## BaMg2P2O8 (P-3)
r2SCAN results
enthalpy of formation: -3.0 eV atom⁻¹

## Ba6AlSbP (No. 174)
PBEsol results
enthalpy of formation: -0.6 eV atom⁻¹

## Rb3K2CuAsP (No. 166), ordering with R-3m symmetry, 100% of pairs unlike
r2SCAN+D4+SOC results
remark: doubtful: it includes the strain energy of another functional's geometry
enthalpy of formation: -0.4 eV atom⁻¹

## InScPt2Ga2 (No. 164)
r2SCAN-L results
enthalpy of formation: -0.7 eV atom⁻¹

## SrH2 (P63/mmc)
r2SCAN results
enthalpy of formation: -0.6 eV atom⁻¹
measured: SrH2 (α, PbCl2 type, Pnma): formation enthalpy -177 kJ/mol (298 K)

## EuCa6 (No. 148)
HSE06 results
enthalpy of formation: 0.0 eV atom⁻¹

## Ba2IrPdIn4 (No. 38)
PET-OMat-S (machine-learned potential) results
enthalpy of formation: -0.5 eV atom⁻¹

## Ti6NbAl5 (No. 65)
PBEsol results
enthalpy of formation: -0.3 eV atom⁻¹